compound & space group & case & method & remark & result & experiment \\
\hline
NbHfSi₄ & No. 38 & - & PBE & - & N(E) within ~0.2 eV of EF 0.443 states/eV per atom & - \\
InPdK & No. 216 & at 3 GPa & PBE & - & a-axis lattice constant 6.836 Å; mass per unit volume 5.414 g/cm^3; average nearest-neighbor distance 2.960 Å; minimum first-shell distance around In 2.960 Å; longest In bond length in the first coordination shell 2.960 Å; relative volume variation -8.117 % & - \\
wurtzite indium antimonide & - & - & PBEsol & doubtful & isotropic shear modulus μ (Hill approximation) 18.24 GPa; VRH-averaged elastic modulus E 47.93 GPa; elastic stiffness coefficient c11 68.05 GPa; elastic stiffness coefficient c12 36.23 GPa; elastic stiffness coefficient c13 22.88 GPa; elastic stiffness coefficient c33 85.43 GPa & InSb (zincblende, F-43m): shear modulus = 24.2 GPa (isotropic polycrystal average), Young's modulus = 61.9 GPa (isotropic polycrystal average) \\
YScAl2N4 & Cm & - & SevenNet-0 (machine-learned potential) & - & average volume per atom 11.2 Å^3/atom & - \\
Sb₂STe₂ & No. 156 & -3.6% biaxial strain in the (0001) plane & PET-MAD-S 1.6+D3(BJ) (machine-learned potential) & - & average volume per atom 28.5 Å^3/atom & - \\
GeSi₂N₄ & No. 160 & +3% uniaxial strain along [0001], other dimensions held & PBE & - & energy difference ΔE with respect to the unstrained lattice 15.36 meV/atom; applied uniaxial stress (σ > 0 for tension) 17.68 GPa & - \\
V₂ErYO₈ & No. 82 & +3% biaxial strain in the (001) plane & TPSS & - & highest spin magnetic moment among all atomic sites 2.824 μ_B & - \\
BaSrTi2O6 & P4/mmm & +2.4% uniaxial strain along [100] & PBEsol & - & conduction-band effective mass 0.56 m_e & - \\
BaSrHf2O6 & P4/mmm & +1% uniaxial strain along [001], other dimensions held & r2SCAN & doubtful & hole effective mass (harmonic mean over directions) 1.274 m_e & - \\
Ag₄Pt & No. 71 & - & SevenNet-l3i5 (machine-learned potential) & - & frequency of the lowest Γ-point optical mode (negative values denote imaginary frequencies) 51.87 cm⁻¹ & - \\
ordered ZnSe₀.₄Te₀.₆ & No. 8 & - & PBE & - & hole effective mass (harmonic mean over directions) 0.185 m_e & - \\
ordered Cd₀.₅Zn₀.₅Se₀.₇₅Te₀.₂₅ & No. 25 & +3.6% shear strain between [001] and [010] & HSE06@PBE & - & calculated Eg (direct) 1.125 eV & - \\
ZnSiN2 & P3m1 & - & PET-OMAD-S (machine-learned potential) & - & isotropic shear modulus μ (Hill approximation) 94.20 GPa; VRH-averaged elastic modulus E 241.0 GPa; elastic stiffness coefficient c11 321.1 GPa; elastic stiffness coefficient c12 124.0 GPa; elastic stiffness coefficient c13 90.27 GPa; elastic stiffness coefficient c33 386.6 GPa & - \\
PtTiZr₂Si₄ & No. 6 & +1% biaxial strain in the (001) plane & SCAN & - & N(E) within ~0.2 eV of EF 0.451 states/eV per atom & - \\
PtCoGeSi & No. 31 & - & PBE & - & average volume per atom 14.4 Å^3/atom & - \\
ordered Sn₀.₂₅Ge₀.₂₅Si₀.₅O₂ & No. 65 & - & r2SCAN & - & average volume per atom 9.2 Å^3/atom & - \\
alpha-germanium & - & - & LDA & - & bulk modulus B0 73 GPa & bulk modulus = 74.9 GPa (diamond structure, 295 K) \\
V₂HfO₆ & No. 21 & -1% biaxial strain in the (100) plane & SevenNet-l3i5 (machine-learned potential) & - & average volume per atom 21.1 Å^3/atom & - \\
MnTe & Cmc21 & +1.5% uniaxial strain along [010] & RPBE & - & calculated bandgap 1.24 eV & unstrained MnTe (hexagonal, P63/mmc): optical gap = 1.35 eV (80 K, optical absorption) \\
PbTiCSn & No. 156 & at 2 GPa & rev-vdW-DF2 & - & relative volume variation -2.728 % & - \\
B6AlSb7 & Cm & -2.4% uniaxial strain along [100] & PBE & - & average volume per atom 19.6 Å^3/atom & - \\
AgTa₃ & No. 221 & - & r2SCAN & - & N(E) within ~0.2 eV of EF 1.117 states/eV per atom; Fermi-surface average of vF 3.740 10⁵ m/s & - \\
Al₂Ca & No. 139 & on the lattice of CaCd2 & PBEsol & - & average nearest-neighbor distance 3.010 Å; average of the 13 shortest interatomic distances from the Al site 3.282 Å & - \\
Zr₂Ba₂N₃F₃ & No. 99 & -1.5% biaxial strain in the (001) plane, other dimensions held & PET-OMAD-S (machine-learned potential) & - & energy difference ΔE with respect to the unstrained lattice 6.300 meV/atom; average of the two in-plane principal stresses (tension taken as positive) -4.194 GPa & - \\
MoSeTe & No. 187 & - & r2SCAN & - & hole effective mass (harmonic mean over directions) 0.986 m_e & - \\
CuAu-ordered In₀.₅Ga₀.₅Sb & - & - & MACE-MPA-0+D3(BJ) (machine-learned potential) & - & average volume per atom 31.6 Å^3/atom & - \\
Mo₂WNbS₈ & No. 8 & - & PBE+D3(BJ) & - & minimum first-shell distance around Mo 2.404 Å; longest Mo bond length in the first coordination shell 2.416 Å & - \\
ordered ZrSi₁.₅Ge₀.₅C₂ & No. 160 & - & rev-vdW-DF2 & - & heat of formation -0.04 eV per atom & - \\
Al₂In₅N₇ & No. 5 & -0.8% biaxial strain in the (001) plane & PET-OMat-S (machine-learned potential) & - & average volume per atom 14.2 Å^3/atom & - \\
hcp cobalt & No. 194 & started as P-3m1 & MEAM (force field) & - & total energy relative to the hexagonal close-packed (A3) phase 0.00 meV/atom & - \\
ScCuCl₄ & No. 10 & - & PBE+D3(BJ) & - & average of the 6 shortest interatomic distances from the Sc site 2.500 Å & - \\
ordered Mg₂Sn₀.₅Si₀.₅O₄ & No. 216 & +1.5% biaxial strain in the (001) plane & PBE0@PBE & - & calculated Eg (direct) 5.359 eV & - \\